Computed values

Ti_Ni at the (110) twin boundary of MnP-type NiSi, X_Ni substitutional at the GB, distance to GB plane 2.9 Å, one X atom per 0.68 nm² | DFT (r2SCAN) (remark: not checked against measurements) | solute binding energy relative to a substitutional site in bulk NiSi, negative if bound: -0.44 eV